Computed values

Task: estimate the GGA-PBEsol result for hexagonal GdYTe2 [P-6m2] (-1.2% biaxial strain parallel to (11-20)).
Answer: total magnetic moment per atom 2.09 μ_B/atom

Task: estimate the RPBE result for Co3PdB2 [Fmm2] (spins ferromagnetic).
Answer: total magnetic moment per atom 0.51 μ_B/atom

Task: estimate the GGA-PBEsol result for orthorhombic Fe3Co4PtPd4 [Pmm2].
Answer: total magnetic moment per atom 1.43 μ_B/atom

Task: estimate the GGA-PBEsol result for TiTa3Co8 [P-4m2].
Answer: total magnetic moment per atom 0.19 μ_B/atom